{"compound": "surface reaction CHC_ads → CH_ads + C_ads over Rh(211)", "method": "harmonic transition-state theory on rev-vdW-DF2", "remark": "this method missed its lab check on barriers", "log10 of the forward rate coefficient in s⁻¹ at 200 °C": -1.7, "log10 of the forward rate coefficient in s⁻¹ at 300 °C": 0.9, "log10 of the forward rate coefficient in s⁻¹ at 400 °C": 2.8, "log10 of the reverse rate constant in s⁻¹ at 300 °C, per site at unit coverages": 0.2}
{"compound": "a-SiO₂ slab with 4.1 surface OH per nm²", "system": "reaction O-H* + Ru(acac)2(CO)2 → O-Ru(acac)(CO)2* + Hacac (Ru(acac)2(CO)2 = bis(acetylacetonato)dicarbonylruthenium) at a full inhibitor layer of (dimethylamino)trimethylsilane (bound by SiMe3(NMe2) + H* → SiC3H9* + C2H7N; 2.8 per nm²), less one molecule per cell,, 1.45 nm² cell, gas at 10 Pa", "method": "transition-state theory on ωB97M-V//r²SCAN+rVV10", "remark": "not checked against measurements; one patch of a glass that a learned potential made; the slab has a lower form; with estimated vibrations", "Arrhenius activation energy for desorption of the gaseous product at 250 °C [eV]": 0.93, "common logarithm of k_des in s⁻¹ for the volatile product at 250 °C": 9.9}